First-principles data

Formula	Symmetry	Method	Result
C4H7N3O2	P21/c	r2SCAN+rVV10	enthalpy of formation -0.44 eV/atom
AgF2	Pbcn	r2SCAN+rVV10	electron DOS mass m_de 13 m_0; electron effective density of states (Nc) at 300 K 1.2e+21 cm^-3; ΔE to next CB (same spin) 0.00 eV; effective mass of holes 9.6 m_0; hole DOS effective mass 16 m_0; hole effective density of states (Nv) at 300 K 1.6e+21 cm^-3